Calculated properties

r2SCAN+D3(BJ) run on Zr2TiPtS8 (P2/m, no. 10) finished: E_onset (α = 10 μm⁻¹) = 1.336 eV, reflectance at 589 nm = 39.76 %, index of refraction at 589 nm = 4.105, k at 589 nm = 1.094, index of refraction at 193 nm = 1.966, k at 193 nm = 1.726